Computed values

Task: estimate the rVV10 result for Al₆P₄SbAs [Cm, #8] (remark: doubtful: it includes the strain energy of another functional's geometry).
Answer: energy of formation -0.53 eV per atom

Q: What does DFT (PBEsol) give for ordered Ga₁.₅Al₀.₅NAs [Cm, #8]?
A: The energy of formation is -0.18 eV per atom.

Task: estimate the PET-OMAD-S (machine-learned potential) result for rock-salt HfN [Fm3̄m, #225].
Answer: energy of formation -1.94 eV per atom
In experiments on it, the formation enthalpy is -88.24 kcal/mol (cubic).

Q: What does LAK give for CsMoO₃ [Pm3̄m, #221] (remark: doubtful: it includes the strain energy of another functional's geometry)?
A: The energy of formation is -1.94 eV per atom.

Task: estimate the DFT (PBE) result for TiSiN2O [Cc] (remark: doubtful: it includes the strain energy of another functional's geometry).
Answer: energy of formation -1.70 eV per atom

Task: estimate the DFT (r2SCAN) result for HfZr3CN3 [Amm2].
Answer: energy of formation -1.76 eV per atom

Q: What does PET-OMat-S+D3(BJ) (machine-learned potential) give for Al₃B₃N₄P₂ [Amm2, #38]?
A: The energy of formation is -0.51 eV per atom.

Task: estimate the vdW-DF-cx result for Ba2Zr2Ti3O12 [R-3] (remark: doubtful: it includes the strain energy of another functional's geometry).
Answer: energy of formation -3.50 eV per atom

Q: What does rev-vdW-DF2 give for PbMnTiO₄ [I4mm, #107]?
A: The energy of formation is -1.96 eV per atom.

Task: estimate the SevenNet-l3i5+D3(BJ) (machine-learned potential) result for LaOBiTe₂ [P4/nmm, #129].
Answer: energy of formation -1.59 eV per atom

Task: estimate the DFT (PBE) result for GeBi₂S₂Te₂ [Imm2, #44].
Answer: energy of formation -0.13 eV per atom

Q: What does RPBE give for RuCoIrPdSi₈ [Pmm2, #25] (remark: doubtful: it includes the strain energy of another functional's geometry)?
A: The energy of formation is -0.34 eV per atom.

Q: What does DFT (PBEsol) give for Rb2SrSnIBr5 [Pmmm]?
A: The energy of formation is -1.61 eV per atom.

Q: What does SevenNet-l3i5 (machine-learned potential) give for ordered Sc₀.₅Ga₀.₅N [R3̄m, #166]?
A: The energy of formation is -0.97 eV per atom.

Task: estimate the DFT (PBE) result for ordered GaP₀.₂₅Sb₀.₇₅ [Amm2, #38].
Answer: energy of formation -0.17 eV per atom

Q: What does LAK give for Nb₃VC₂N₂ [R3m, #160] (remark: doubtful: it includes the strain energy of another functional's geometry)?
A: The energy of formation is -0.80 eV per atom.

Q: What does rSCAN give for YSc4InN6 [C2/m] (remark: doubtful: it includes the strain energy of another functional's geometry)?
A: The energy of formation is -1.74 eV per atom.

Task: estimate the PET-OMat-S (machine-learned potential) result for In2CuCl3 [P-3m1] (remark: doubtful: it relaxed to a cell whose proportions differ from the given one's by over 8%).
Answer: energy of formation -0.72 eV per atom

Task: estimate the DFT (LDA) result for HfSnSO [P3m1, #156].
Answer: energy of formation -1.75 eV per atom

Q: What does PET-MAD-S 1.6 (machine-learned potential) give for ScYN₂ [R3̄m, #166]?
A: The energy of formation is -2.05 eV per atom.

Q: What does DFT (PBEsol) give for GaAlN2 [P3m1]?
A: The energy of formation is -1.07 eV per atom.

Q: What does DFT (LDA) give for CoCu [C2/m, #12] (remark: doubtful: it includes the strain energy of another functional's geometry)?
A: The energy of formation is 0.15 eV per atom.

Task: estimate the DFT (PBEsol) result for ScTaNi2Ga2 [Pmc21].
Answer: energy of formation -0.50 eV per atom

Q: What does DFT (PBEsol) give for ordered Hf₀.₂₅Zr₀.₅Ti₀.₂₅Si₂ [Amm2, #38]?
A: The energy of formation is -0.70 eV per atom.

Task: estimate the DFT (PBEsol) result for Mg₄N [Pm3̄m, #221] (remark: doubtful: it includes the strain energy of another functional's geometry).
Answer: energy of formation -0.22 eV per atom

Q: What does PET-MAD-S 1.6 (machine-learned potential) give for Pb₃Sn [P4̄m2, #115]?
A: The energy of formation is 0.15 eV per atom.

Task: estimate the DFT (PBEsol) result for D022 VNi3 [I4/mmm].
Answer: energy of formation -0.27 eV per atom

Q: What does vdW-DF-cx give for Si3As4 [P63/m] (remark: doubtful: it includes the strain energy of another functional's geometry)?
A: The energy of formation is 0.25 eV per atom.

Task: estimate the rev-vdW-DF2 result for Zr₂Si₄C₅Ge [P3m1, #156].
Answer: energy of formation -0.08 eV per atom

Q: What does PET-OMat-S (machine-learned potential) give for NbWMoC₃ [P6̄m2, #187] (P6̄m2-type order, 0% pairs of dissimilar atoms)?
A: The energy of formation is -0.19 eV per atom.

Task: estimate the DFT (PBE) result for ordered Sn₀.₅Si₀.₅PbO₄ [Cmm2, #35] (remark: doubtful: it includes the strain energy of another functional's geometry).
Answer: energy of formation -1.22 eV per atom

Q: What does PW91 give for Ag2InGaS4 [Ama2]?
A: The energy of formation is -0.43 eV per atom.